## AlGa2Pt4Sr (R-3m, no. 166)
r2SCAN meta-GGA results
average Bader volume per Sr atom: 19.0 Å³
average Bader volume per Pt atom: 23.7 Å³
average Bader volume per Ga atom: 13.7 Å³
average Bader volume per Al atom: 4.4 Å³

## La2BiSe (R-3m)
r2SCAN+rVV10 results
average Bader volume per La atom: 24.5 Å³
average Bader volume per Bi atom: 44.6 Å³
average Bader volume per Se atom: 34.9 Å³

## Ti9In3C2 (P-3m1)
r2SCAN meta-GGA results
average Bader volume per Ti atom: 12.6 Å³
average Bader volume per In atom: 27.9 Å³
average Bader volume per C atom: 14.2 Å³

## CuNi3ScB (P6/mmm, no. 191)
r2SCAN meta-GGA results
average Bader volume per Sc atom: 10.9 Å³
average Bader volume per Ni atom: 12.7 Å³
average Bader volume per Cu atom: 13.6 Å³
average Bader volume per B atom: 7.5 Å³

## Zn6PdNi5 (Cmmm, no. 65)
r2SCAN meta-GGA results
average Bader volume per Ni atom: 12.2 Å³
average Bader volume per Pd atom: 16.0 Å³
average Bader volume per Zn atom: 11.2 Å³

## La3Ge5 (Fdd2, no. 43)
r2SCAN meta-GGA results
average Bader volume per La atom: 23.6 Å³
average Bader volume per Ge atom: 26.0 Å³

## Ga4Ir2Mn (R-3m, no. 166)
r2SCAN meta-GGA results
average Bader volume per Mn atom: 10.7 Å³
average Bader volume per Ir atom: 21.7 Å³
average Bader volume per Ga atom: 13.0 Å³

## GaIn2Rh2 (P4/mbm, no. 127)
r2SCAN meta-GGA results
average Bader volume per Rh atom: 18.6 Å³
average Bader volume per In atom: 17.6 Å³
average Bader volume per Ga atom: 14.7 Å³

## Ga2Ru (Fddd, no. 70)
r2SCAN meta-GGA results
average Bader volume per Ru atom: 17.2 Å³
average Bader volume per Ga atom: 12.4 Å³

## AgNa3H4 (Pmn2_1, no. 31)
r2SCAN meta-GGA results
average Bader volume per Na atom: 10.7 Å³
average Bader volume per Ag atom: 29.8 Å³
average Bader volume per H atom: 14.4 Å³

## SrLa4Si3O13 (P63)
r2SCAN meta-GGA results
average Bader volume per Sr atom: 16.0 Å³
average Bader volume per La atom: 18.4 Å³
average Bader volume per Si atom: 2.8 Å³
average Bader volume per O atom: 15.2 Å³

## Pt2Mg4Sr (P4_2/mnm, no. 136)
r2SCAN meta-GGA results
average Bader volume per Sr atom: 19.6 Å³
average Bader volume per Mg atom: 7.9 Å³
average Bader volume per Pt atom: 49.1 Å³

## NbTa2 (I4/mmm, no. 139)
r2SCAN meta-GGA results
average Bader volume per Ta atom: 18.5 Å³
average Bader volume per Nb atom: 17.1 Å³

## ZnPt5Ni2Y2 (P4/mbm, no. 127)
r2SCAN meta-GGA results
average Bader volume per Y atom: 13.4 Å³
average Bader volume per Ni atom: 11.2 Å³
average Bader volume per Pt atom: 20.2 Å³
average Bader volume per Zn atom: 12.6 Å³

## LaNi4Cu (P-6m2)
r2SCAN meta-GGA results
average Bader volume per La atom: 19.4 Å³
average Bader volume per Ni atom: 13.3 Å³
average Bader volume per Cu atom: 12.4 Å³

## EuRb2CsF6 (C2/m, no. 12)
r2SCAN meta-GGA results
average Bader volume per Cs atom: 37.0 Å³
average Bader volume per Rb atom: 28.6 Å³
average Bader volume per Eu atom: 15.3 Å³
average Bader volume per F atom: 19.2 Å³

## Y2K3SbTe6 (C2/m, no. 12)
r2SCAN+rVV10 results
average Bader volume per K atom: 22.4 Å³
average Bader volume per Y atom: 16.7 Å³
average Bader volume per Sb atom: 24.9 Å³
average Bader volume per Te atom: 49.2 Å³

## IrNiLaAs2 (P4/nmm, no. 129)
r2SCAN meta-GGA results
average Bader volume per La atom: 20.6 Å³
average Bader volume per Ni atom: 14.0 Å³
average Bader volume per Ir atom: 20.5 Å³
average Bader volume per As atom: 17.8 Å³

## Ir5MoMg2B2 (P4/mbm, no. 127)
r2SCAN meta-GGA results
average Bader volume per Mg atom: 5.2 Å³
average Bader volume per Mo atom: 12.7 Å³
average Bader volume per Ir atom: 19.6 Å³
average Bader volume per B atom: 6.3 Å³

## CaRb6O4 (P6_3mc, no. 186)
r2SCAN meta-GGA results
average Bader volume per Rb atom: 25.9 Å³
average Bader volume per Ca atom: 12.8 Å³
average Bader volume per O atom: 20.5 Å³

## ordered InI0.8Cl0.2 (I4, no. 79)
r2SCAN+rVV10 results
average Bader volume per In atom: 30.7 Å³
average Bader volume per I atom: 45.7 Å³
average Bader volume per Cl atom: 29.1 Å³

## Mg2La2Ca (Cmcm, no. 63)
r2SCAN meta-GGA results
average Bader volume per Ca atom: 18.4 Å³
average Bader volume per La atom: 38.0 Å³
average Bader volume per Mg atom: 35.0 Å³

## Zn3PdSc4 (P4/mmm, no. 123)
r2SCAN meta-GGA results
average Bader volume per Sc atom: 11.9 Å³
average Bader volume per Pd atom: 26.0 Å³
average Bader volume per Zn atom: 24.2 Å³

## AuPdSrSi2 (I-4m2, no. 119)
r2SCAN meta-GGA results
average Bader volume per Sr atom: 17.3 Å³
average Bader volume per Pd atom: 20.3 Å³
average Bader volume per Au atom: 23.3 Å³
average Bader volume per Si atom: 17.3 Å³

## Sn3ZnPd4Ba2 (P-4m2, no. 115)
r2SCAN meta-GGA results
average Bader volume per Ba atom: 26.1 Å³
average Bader volume per Pd atom: 24.0 Å³
average Bader volume per Zn atom: 17.6 Å³
average Bader volume per Sn atom: 24.0 Å³

## Bi2Pd4Ba3Sb2 (P-3m1, no. 164)
r2SCAN+rVV10 results
average Bader volume per Ba atom: 28.4 Å³
average Bader volume per Pd atom: 26.2 Å³
average Bader volume per Bi atom: 32.8 Å³
average Bader volume per Sb atom: 34.1 Å³

## NiHfSi2 (Immm, no. 71)
r2SCAN meta-GGA results
average Bader volume per Hf atom: 13.3 Å³
average Bader volume per Ni atom: 12.1 Å³
average Bader volume per Si atom: 15.3 Å³

## Pd8VMg2 (C2/m, no. 12)
r2SCAN meta-GGA results
average Bader volume per Mg atom: 5.5 Å³
average Bader volume per V atom: 10.3 Å³
average Bader volume per Pd atom: 18.1 Å³

## AlNaSi3O8 (Pc, no. 7)
r2SCAN meta-GGA results
average Bader volume per Na atom: 9.5 Å³
average Bader volume per Al atom: 3.5 Å³
average Bader volume per Si atom: 2.8 Å³
average Bader volume per O atom: 18.6 Å³

## ZnIr5Hf4 (P4/mmm, no. 123)
r2SCAN meta-GGA results
average Bader volume per Hf atom: 12.0 Å³
average Bader volume per Ir atom: 21.6 Å³
average Bader volume per Zn atom: 11.2 Å³

## copper selenate (C2/c, no. 15)
r2SCAN+U results
average Bader volume per Cu atom: 12.2 Å³
average Bader volume per Se atom: 7.8 Å³
average Bader volume per O atom: 16.0 Å³

## rocksalt neptunium monotelluride
r2SCAN+rVV10 results
average Bader volume per Np atom: 24.2 Å³
average Bader volume per Te atom: 37.4 Å³